LAK on r²SCAN geometries gives an O atom (bonded to 4 In at 2.09 to 2.30 Å) (the lower in coupling of 2 such) in In-Ga-Zn oxide (amorphous, 10:1:1 metal atomic ratio) (defect-free, quenched sample 6) (remark: such values missed their lab check; a learned potential made the glass) a ¹⁷O C_Q of 1.76 MHz.
HSE06 gives S on Ge's site next to a vacancy of Ge in diamond-cubic Ge [Fd-3m] (in its lowest form at each charge) (remark: the spin is unsure) a thermodynamic transition level ε(+1/0) relative to the valence band maximum at a hydrostatic volumetric strain of -1.5% of 0.032 eV, a thermodynamic transition level ε(+1/0) relative to the valence band maximum at a hydrostatic volumetric strain of +1.5% of 0.039 eV, a (+1/0) transition level above the valence band maximum under -2% biaxial (001) in-plane strain, for the lowest-energy orientation of 0.071 eV, a (+1/0) charge transition level above the VBM at -1% strain under uniaxial stress along [110], most favorable defect orientation of 0.051 eV and a (+1/0) charge transition level above the VBM at +1% strain under uniaxial stress along [110], most favorable defect orientation of 0.014 eV.